DFT results

According to DFT-PBE, the (010) face of Al4As3F3 (Cm, No. 8) (film thickness 4.0 Å) has a VBM depth below vacuum of 5.91 eV.